Calculated properties

amorphous-phase InGaZnO4, Zn atom (bonded to 4 O at 1.87 to 2.00 Å), defect-free, quenched sample 2
functional: LAK on r2SCAN geometries
remark: such values missed their lab check; a learned potential made the glass
⁶⁷Zn C_Q: -23.0 MHz